Simulation summary

Calculations on C15 Pt₂Sr with r²SCAN yield a volumetric mass density of 13.27 g/cc, an energy relative to competing phases of -74 meV atom⁻¹, an E_coh of 5.33 eV atom⁻¹ and a N(EF) of 0.67 per eV per atom. Measurements on Pt2Sr (Fd-3m) find a density of 13.65 g/cm³ (Cu2Mg type (C15)).
Calculations on CuAu-ordered In₀.₅Al₀.₅As [P-4m2] with r²SCAN yield a volumetric mass density of 4.75 g/cc, an energy relative to competing phases of 14 meV atom⁻¹ and an E_coh of 3.43 eV atom⁻¹.
Calculations on In₂Hf₄CN [P-3m1] with r²SCAN yield a volumetric mass density of 11.73 g/cc, an energy relative to competing phases of 3 meV atom⁻¹, an E_coh of 6.31 eV atom⁻¹ and a N(EF) of 0.39 per eV per atom.
Calculations on HfZr2C2 [C2/c] with r²SCAN yield a volumetric mass density of 8.26 g/cc, an energy relative to competing phases of 54 meV atom⁻¹, an E_coh of 7.45 eV atom⁻¹ and a N(EF) of 0.45 per eV per atom.
With r²SCAN, we obtain for TaON [C2/m] a volumetric mass density of 8.68 g/cc, an energy relative to competing phases of 44 meV atom⁻¹ and an E_coh of 7.30 eV atom⁻¹.
Calculations on W₂N [I4₁/amd] with r²SCAN+rVV10 yield a volumetric mass density of 17.66 g/cc, an energy relative to competing phases of 195 meV atom⁻¹, an E_coh of 7.36 eV atom⁻¹ and a N(EF) of 0.50 per eV per atom. Experimentally, W2N (cubic, Fm-3m) has a density of 17.8 g/cm³ (298 K).
Calculations on ZnCd₂Ca [Cmcm] with r²SCAN yield a volumetric mass density of 6.11 g/cc, an energy relative to competing phases of 13 meV atom⁻¹, an E_coh of 1.72 eV atom⁻¹ and a N(EF) of 0.41 per eV per atom.
With r²SCAN, we obtain for Zr₈BC₇ [Fm-3m] (spin-restricted) a volumetric mass density of 6.46 g/cc, an E_coh of 7.48 eV atom⁻¹ and a N(EF) of 0.182 per eV per atom.